Computed values

- C9H13CuIN9S3 (P-1): DFT-HSE06 calculated minimum vertical gap between the valence and conduction bands 2.48 eV, bandgap calculated with spin–orbit coupling (SOC) 2.47 eV, calculated lowest direct bandgap including spin-orbit interaction 2.47 eV
- GaSiTe3 (C2/m, No. 12): DFT-HSE06 calculated minimum vertical gap between the valence and conduction bands 1.34 eV, bandgap calculated with spin–orbit coupling (SOC) 0.71 eV, calculated lowest direct bandgap including spin-orbit interaction 1.38 eV
- SnVF4 (Cmmm, No. 65): DFT-HSE06 calculated minimum vertical gap between the valence and conduction bands 2.20 eV, bandgap calculated with spin–orbit coupling (SOC) 2.02 eV
- RbNp2S4 (P2/m, No. 10): DFT-HSE06 calculated minimum vertical gap between the valence and conduction bands 1.03 eV
- BaSi6N8 (Imm2): DFT-HSE06 calculated minimum vertical gap between the valence and conduction bands 4.94 eV, bandgap calculated with spin–orbit coupling (SOC) 4.52 eV
- Sr4PCl5 (Immm): r2SCAN+rVV10 calculated minimum vertical gap between the valence and conduction bands 2.15 eV
- GdSc3(BO3)4 (R32, No. 155): DFT-HSE06 calculated minimum vertical gap between the valence and conduction bands 6.72 eV
- C10H10Na2O8S2 (P21/c, No. 14): DFT-HSE06 calculated minimum vertical gap between the valence and conduction bands 3.75 eV, bandgap calculated with spin–orbit coupling (SOC) 3.75 eV
- KSrNpBr6 (P-31c, No. 163): DFT-HSE06 calculated minimum vertical gap between the valence and conduction bands 3.80 eV
- KAgGeF6 (P312, No. 149): DFT-HSE06 calculated minimum vertical gap between the valence and conduction bands 4.97 eV, bandgap calculated with spin–orbit coupling (SOC) 4.82 eV, calculated lowest direct bandgap including spin-orbit interaction 4.85 eV
- LaZnCl5 (C2/c, No. 15): DFT-HSE06 calculated minimum vertical gap between the valence and conduction bands 6.04 eV, bandgap calculated with spin–orbit coupling (SOC) 5.88 eV
- CsAu (Cmcm, No. 63): DFT-HSE06 calculated minimum vertical gap between the valence and conduction bands 0.43 eV, bandgap calculated with spin–orbit coupling (SOC) 0.35 eV, calculated lowest direct bandgap including spin-orbit interaction 0.47 eV; vs experiment: CsAu (Pm-3m): optical gap 2.5 eV (strong excitonic absorption threshold, weaker absorption at lower energies, optical absorption)
- CoBO3 (R-3c, No. 167): DFT-HSE06 calculated minimum vertical gap between the valence and conduction bands 3.31 eV, bandgap calculated with spin–orbit coupling (SOC) 3.25 eV
- Cs3La2AcSe6 (C2/m, No. 12): DFT-HSE06 calculated minimum vertical gap between the valence and conduction bands 3.16 eV, bandgap calculated with spin–orbit coupling (SOC) 2.84 eV, calculated lowest direct bandgap including spin-orbit interaction 3.07 eV
- CsMnFeCl6 (P312, No. 149): DFT-HSE06 calculated minimum vertical gap between the valence and conduction bands 2.34 eV
- Sr4MgSi2N6 (Fddd, No. 70): DFT-HSE06 calculated minimum vertical gap between the valence and conduction bands 3.30 eV, bandgap calculated with spin–orbit coupling (SOC) 3.07 eV